| Compound | Space group | System | Functional | Remark | Result |
|---|---|---|---|---|---|
| NiCoMo2 | I4/mmm | neutral Mo-on-Co antisite (Mo_Co), calculated in a cell of 32 atoms | r2SCAN+rVV10 | doubtful | net spin moment of the cell 7.372 μB |
| NaICl2 | P63/mmc | Se on the I site (Se_I), site fraction 1/8 | r2SCAN | - | net spin moment of the cell 1 μB; largest spin moment on one atom 0.535 μB |